Cu4As(110) (#87) (12.3 Å thick) was studied in DFT (LDA), where its density of states within about 0.2 eV of the Fermi level equals 0.266 states/eV per atom.

Within DFT-PBEsol, Ta7Mo5 (Cmmm) is found to have a density of states within about 0.4 eV of the Fermi level of 0.815 states/eV per atom.

Within HSEsol, a 2D sheet of LaFI2 is found to have an electron affinity of 3.40 eV.

Ca2Ni3O8 (#12) was studied in hybrid DFT (HSE06), where its lattice constant a equals 10.91 Å, its lattice constant b equals 5.717 Å, its lattice constant c equals 4.864 Å, its density equals 4.455 g/cm³, its mean distance to the nearest neighbour equals 1.905 Å and its β of the conventional cell equals 109.3 °.